Simulation summary

| formula | symmetry | method | result |
|---|---|---|---|
| Ca3AlGe2 | Pnma | r2SCAN meta-GGA | d_NN(Al–Ge) 2.53 Å; d_NN(Ca–Al) 3.02 Å; d_NN(Ca–Ge) 3.03 Å |
| Lu2Ti2O5Se2 | I4/mmm | r2SCAN meta-GGA | d_NN(Ti–O) 1.80 Å; d_NN(Lu–O) 2.39 Å; d_NN(Lu–Se) 2.87 Å |
| YZrZn | Cmcm | r2SCAN meta-GGA | d_NN(Zr–Zn) 2.97 Å; d_NN(Y–Zn) 3.02 Å |
| K₃CrPu₂Se₆ | C2/m, no. 12 | r2SCAN+rVV10 | d_NN(Cr–Se) 2.65 Å; d_NN(Pu–Se) 2.90 Å; d_NN(K–Se) 3.22 Å |